First-principles data

- AuNi3 (space group Pm-3m): AM05 ΔH_f 0.08 eV/atom
- Hf2CP (space group P63/mmc): LAK ΔH_f -1.19 eV/atom
- SrRh2Sb2 (space group P3221): r2SCAN+rVV10 (remark: doubtful: it includes the strain energy of another functional's geometry) ΔH_f -0.67 eV/atom
- Cu1 Hf3 Ir2 (space group P4/mmm, tetragonal): HSE06 ΔH_f -0.72 eV/atom
- ordered In0.8Al0.2Sb (space group R3m, rhombohedral): r2SCAN ΔH_f -0.24 eV/atom
- Ag1 In1 Zn1 Zr1 (space group P4mm, tetragonal): HSE06 ΔH_f -0.22 eV/atom
- Ag1 Cu5 (space group F-43m, cubic): WC ΔH_f 0.13 eV/atom
- Rh3Pd2PtO6 (space group C2/m): mBEEF (remark: doubtful: it includes the strain energy of another functional's geometry) ΔH_f -0.81 eV/atom